First-principles data

Task: estimate the BEEF-vdW result for O_N (next to 2 Ga and 2 In) in Al1 Ga2 In3 N6 (space group No. 3) (1 in 12) (remark: doubtful: it includes the strain energy of another functional's geometry).
Answer: ΔE_sub -2.0 eV

Q: What does HSE06 give for Sn_Sb in Hg1 Na1 Pb1 Sb1 (space group No. 216) (1 in 8)?
A: The theoretical gap between the highest occupied and lowest unoccupied levels is 0.000 eV.

Q: What does r²SCAN+rVV10 give for V_Te× in La1 Sb1 Te1 Y1 (space group No. 160) (28-atom cell)?
A: The density of electronic states g(E) within roughly 0.4 eV on either side of the Fermi level is 0.452 states/eV per atom.

Task: estimate the HSE06 result for C2 Ga1 Ge1 Hf4 (space group No. 187).
Answer: density of electronic states g(E) within roughly 0.2 eV on either side of the Fermi level 0.273 states/eV per atom

Q: What does HISS give for the (100) facet of N3 V4 (space group No. 139) (10.1 Å film)?
A: The theoretical energy gap is 0.0 eV.

Q: What does r²SCAN give for a neutral Tl vacancy in Tl2PdBr4 (space group P4/mmm) (28-atom cell)?
A: The average outward displacement of the defect's nearest neighbors is 0.057 angstrom and the largest atomic shift in the host crystal is 0.180 angstrom.

Q: What does HISS give for the (110) facet of Hg1 Mg1 Te2 (space group No. 122) (13.7 Å film) (remark: doubtful: it includes the strain energy of another functional's geometry)?
A: The surface energy σ is 0.3 J m⁻².

Q: What does SevenNet-l3i5 (machine-learned potential) give for Si_Ni× (site 2 of 3) in Ag1 La2 Ni4 Si3 (space group No. 115) (30-atom cell, from the pure elements)?
A: The defect formation enthalpy ΔHf is 0.3 eV.